Simulation summary

When the Na–Li complex (Na_Zn–Li_i) in zincite (ZnO) (charge state 0, Cs symmetry) is calculated with HSE06 at r2SCAN's lattice (remark: the structure may be metastable in r2SCAN), the ⟨d(Li–O)⟩ over 2 O neighbors of the defect Li is 1.856 angstrom.